Calculated properties

Crystal, Space group, System, Functional, Result, lab value
ZrNbGa, P6_3/mmc, "double counting: fixed, bands: r2scan, kelvin: 600", "r2SCAN+DMFT at 600 K with a fixed double counting, paramagnetic", "paramagnet's gap by DMFT 0.0 eV; mass enhancement by DMFT 1.08; electronic heat capacity coefficient γ by DMFT, per formula unit 3.3 mJ/(mol K²); paramagnet's largest lasting local moment along one axis by DMFT 0.08 μB; largest instantaneous local moment along one axis by DMFT 1.67 μB", -
Co21Sn2B6, Fm-3m, -, DFT (PBEsol), largest atomic moment 1.72 μB; magnetisation 0.79 T; size of the spin polarisation at Fermi level 50 %; lead of parallel spins over the best other order 15 meV per magnetic atom, "saturation moment per atom = 0.514 μB (tau (Cr23C6 type), per Co atom, extrapolated to 0 K and infinite field)"